Computed values

Task: estimate the r2SCAN result for the (01-11) face of AcHf2N3 (space group No. 164).
Answer: vacuum work function 2.35 eV